Calculated properties

PBEsol+D3(BJ) predicts that monoclinic Al3As5In3P (space group Cm, monoclinic) (remark: doubtful: it includes the strain energy of another functional's geometry) has a mixing enthalpy with respect to Cm InAlAs2 and Cm InAlP2 of 2.247 meV/atom.